Within r2SCAN+rVV10 + harmonic transition-state theory on rescaled rev-vdW-DF2 geometries and vibrations, outward O transport at the C49-TiSi2(021) surface terminated by Si (axes a < c < b, the most weakly bound atom of an adsorbed layer of 4.9 O atoms/nm² (4 per cell), with the others left on the surface, from its most stable site up to 2.37 Å deep to that on the surface) (remark: not checked against measurements; the real surface would probably be partly covered by its own adatoms) is found to have a log₁₀ k (T = 200 °C, k in s⁻¹) of 9.9, a log₁₀ k (T = 300 °C, k in s⁻¹) of 10.5 and a log₁₀ k (T = 400 °C, k in s⁻¹) of 10.9.